Computed values

| Formula | Space group | Case | Theory | Remark | Result |
|---|---|---|---|---|---|
| tetragonal FeRu4Hf3 | P4/mmm | neutral Hf vacancy (8-fold site), 32-atom cell | PBEsol+DMFT | - | highest long-lived on-site d-electron moment in the paramagnetic (PM) phase 2.870 μ_B; highest instantaneous on-site magnetic moment of the d electrons 3.030 μ_B |
| Ti3Nb2 | I4/mmm | - | PBEsol+DMFT | - | highest long-lived on-site d-electron moment in the paramagnetic (PM) phase 0.240 μ_B; highest instantaneous on-site magnetic moment of the d electrons 1.777 μ_B |
| hexagonal Zn3Ni2PtZr3 | P-62m | - | PBEsol+DMFT | - | highest long-lived on-site d-electron moment in the paramagnetic (PM) phase 0.048 μ_B; highest instantaneous on-site magnetic moment of the d electrons 1.026 μ_B; mass enhancement m*/m 1.050 |
| Ru2CoNi2Al5 | P4/mmm | - | PBEsol+DMFT | - | highest long-lived on-site d-electron moment in the paramagnetic (PM) phase 0.284 μ_B; highest instantaneous on-site magnetic moment of the d electrons 1.364 μ_B |
| monoclinic TaCr3Cu2S8 | P2/m | - | PBEsol+DMFT | not the ground state | highest long-lived on-site d-electron moment in the paramagnetic (PM) phase 3.052 μ_B; highest instantaneous on-site magnetic moment of the d electrons 3.297 μ_B |
| trigonal Mo2FeKO8 (10-10) | P-3m1 | 9.8 Å film | PBEsol+DMFT | - | highest long-lived on-site d-electron moment in the paramagnetic (PM) phase 3.712 μ_B; highest instantaneous on-site magnetic moment of the d electrons 3.844 μ_B |
| CsFeS2O8 | P-3 | N substituting for O (2-fold site), 12.5% N | PBEsol+DMFT | not the ground state | highest long-lived on-site d-electron moment in the paramagnetic (PM) phase 3.964 μ_B; highest instantaneous on-site magnetic moment of the d electrons 4.074 μ_B |
| rhombohedral GaCo3Mg2 | R-3m | Fe incorporated on the Co sublattice, 1 in 12 | PBEsol+DMFT | - | highest long-lived on-site d-electron moment in the paramagnetic (PM) phase 1.976 μ_B; highest instantaneous on-site magnetic moment of the d electrons 2.362 μ_B |
| Co2AlGe | Fm-3m | Si substituting for Al, 1 in 8 | PBEsol+DMFT | - | highest long-lived on-site d-electron moment in the paramagnetic (PM) phase 0.341 μ_B; highest instantaneous on-site magnetic moment of the d electrons 1.348 μ_B |
| monoclinic MnCa5Se6 | C2/m | - | PBEsol+DMFT | - | highest long-lived on-site d-electron moment in the paramagnetic (PM) phase 4.865 μ_B; highest instantaneous on-site magnetic moment of the d electrons 4.878 μ_B |
| cubic cuprous nitride | - | Cr incorporated on the Cu sublattice, 4.17% Cr | PBEsol+DMFT | - | highest long-lived on-site d-electron moment in the paramagnetic (PM) phase 4.457 μ_B; highest instantaneous on-site magnetic moment of the d electrons 4.520 μ_B |
| Ti3PdAl2 | - | (100) film, about 10 Å thick ({110} on the underlying tetragonal axes), with In for the outermost Al | PBEsol+DMFT | - | highest long-lived on-site d-electron moment in the paramagnetic (PM) phase 0.577 μ_B; highest instantaneous on-site magnetic moment of the d electrons 1.749 μ_B; mass enhancement m*/m 1.447 |
| MnRhIrSi | F-43m | - | PBEsol+DMFT | - | highest long-lived on-site d-electron moment in the paramagnetic (PM) phase 3.795 μ_B; highest instantaneous on-site magnetic moment of the d electrons 3.915 μ_B |
| trigonal PdCo | P3m1 | Ir incorporated on the Co sublattice (site 3 of 3), 16.7% Ir | PBEsol+DMFT | - | highest long-lived on-site d-electron moment in the paramagnetic (PM) phase 1.792 μ_B; highest instantaneous on-site magnetic moment of the d electrons 1.958 μ_B |
| full-Heusler SnCo2Mn | - | Ga incorporated on the Co sublattice, 12.5% Ga | PBEsol+DMFT | - | highest long-lived on-site d-electron moment in the paramagnetic (PM) phase 3.466 μ_B; highest instantaneous on-site magnetic moment of the d electrons 3.627 μ_B |
| Li2NiO2 | P-3m1 | (0001) surface, 9.9 Å film | PBEsol+DMFT | - | highest long-lived on-site d-electron moment in the paramagnetic (PM) phase 1.890 μ_B; highest instantaneous on-site magnetic moment of the d electrons 1.918 μ_B |
| Co2Al3 | R-3m | (10-11) surface, 7.1 Å film | PBEsol+DMFT | - | highest long-lived on-site d-electron moment in the paramagnetic (PM) phase 1.040 μ_B; highest instantaneous on-site magnetic moment of the d electrons 1.623 μ_B; mass enhancement m*/m 2.143 |
| tetragonal Al3Fe2Ru | P4/mmm | - | PBEsol+DMFT | - | highest long-lived on-site d-electron moment in the paramagnetic (PM) phase 0.688 μ_B; highest instantaneous on-site magnetic moment of the d electrons 1.783 μ_B; mass enhancement m*/m 1.774 |
| orthorhombic Al8Co2Fe (001) | Immm | 5.3 Å film | PBEsol+DMFT | not the ground state | highest long-lived on-site d-electron moment in the paramagnetic (PM) phase 0.440 μ_B; highest instantaneous on-site magnetic moment of the d electrons 1.782 μ_B; mass enhancement m*/m 1.281 |
| trigonal VW3S7Te | P3m1 | neutral S vacancy (site 4 of 7), 36-atom cell | PBEsol+DMFT | - | highest long-lived on-site d-electron moment in the paramagnetic (PM) phase 0.678 μ_B; highest instantaneous on-site magnetic moment of the d electrons 1.923 μ_B |
| ScNiNO | Pmmm | - | PBEsol+DMFT | - | highest long-lived on-site d-electron moment in the paramagnetic (PM) phase 1.847 μ_B; highest instantaneous on-site magnetic moment of the d electrons 1.897 μ_B |
| VRuCoGa | F-43m | (110) surface, 6.2 Å film | PBEsol+DMFT | - | highest long-lived on-site d-electron moment in the paramagnetic (PM) phase 0.374 μ_B; highest instantaneous on-site magnetic moment of the d electrons 1.931 μ_B; mass enhancement m*/m 1.457 |
| cubic CoFe7 | Fm-3m | - | PBEsol+DMFT | doubtful: the result may owe much to the strain of another method's geometry | highest long-lived on-site d-electron moment in the paramagnetic (PM) phase 0.717 μ_B; highest instantaneous on-site magnetic moment of the d electrons 1.953 μ_B; mass enhancement m*/m 1.972 |
| tetragonal CoBa2Si2O7 | P-421m | - | PBEsol+DMFT | - | highest long-lived on-site d-electron moment in the paramagnetic (PM) phase 2.881 μ_B; highest instantaneous on-site magnetic moment of the d electrons 2.902 μ_B |
| tetragonal ordered Ta0.5Nb0.5C (001) | I41/amd | 6.7 Å film | PBEsol+DMFT | - | highest long-lived on-site d-electron moment in the paramagnetic (PM) phase 0.086 μ_B; highest instantaneous on-site magnetic moment of the d electrons 1.654 μ_B; mass enhancement m*/m 1.029 |
| tetragonal Pt9Fe2Sc | P4/mmm | - | PBEsol+DMFT | not the ground state | highest long-lived on-site d-electron moment in the paramagnetic (PM) phase 2.922 μ_B; highest instantaneous on-site magnetic moment of the d electrons 3.053 μ_B |
| CaNiGe | P4/nmm | (100) surface, 6.2 Å film | PBEsol+DMFT | - | highest long-lived on-site d-electron moment in the paramagnetic (PM) phase 0.065 μ_B; highest instantaneous on-site magnetic moment of the d electrons 0.983 μ_B; mass enhancement m*/m 1.141 |
| rhombohedral Ti2ZnMnO6 | R3 | - | PBEsol+DMFT | - | highest long-lived on-site d-electron moment in the paramagnetic (PM) phase 4.777 μ_B; highest instantaneous on-site magnetic moment of the d electrons 4.801 μ_B |
| tetragonal RuOsTa6 | P4/mmm | - | PBEsol+DMFT | - | highest long-lived on-site d-electron moment in the paramagnetic (PM) phase 0.079 μ_B; highest instantaneous on-site magnetic moment of the d electrons 1.513 μ_B; mass enhancement m*/m 1.030 |
| tetragonal Ga5Mn2 | P4/mbm | - | PBEsol+DMFT | - | highest long-lived on-site d-electron moment in the paramagnetic (PM) phase 1.941 μ_B; highest instantaneous on-site magnetic moment of the d electrons 2.611 μ_B |
| Fe2Rh8Zn2SnPb3 | I4/mmm | - | PBEsol+DMFT | - | highest long-lived on-site d-electron moment in the paramagnetic (PM) phase 2.876 μ_B; highest instantaneous on-site magnetic moment of the d electrons 2.993 μ_B |
| orthorhombic Ga6Mn5 (001) | Immm | 11.8 Å film | PBEsol+DMFT | - | highest long-lived on-site d-electron moment in the paramagnetic (PM) phase 3.556 μ_B; highest instantaneous on-site magnetic moment of the d electrons 3.688 μ_B |